Task: estimate the HSE06 result for TiAgCu3Te4 (I222) (-2.4% equibiaxial strain in (001)).
Answer: theoretical bandgap energy 1.38 eV

Task: estimate the r²SCAN+D3(BJ) result for CuO2F (C222_1) ((001) plane strained biaxially by -3%, remaining dimensions unchanged).
Answer: DOS within ~0.2 eV of EF 0.158 states/eV per atom, energy difference ΔE with respect to the unstrained lattice 14.73 meV/atom and half-trace of the in-plane stress tensor (compression negative) -7.411 GPa

Q: What does PBEsol give for Ga2SrBa (P2/m) (P-1-ordered, unlike-pair fraction 56%) (remark: doubtful: the cells may differ in a second way, such as a distortion that only some of them made, so their differences needn't come from the stated change)?
A: The DOS within ~0.4 eV of EF is 0.773 states/eV per atom and the energy relative to the Cmcm ordering is -2.637 meV/atom.

Q: What does PBEsol give for MnNi2Sb (Fm-3m) (constrained to the Ni2MnGa lattice)?
A: The mean NN distance is 2.474 angstrom and the average nearest-neighbor distance at the 8-coordinate Sb site is 2.474 angstrom.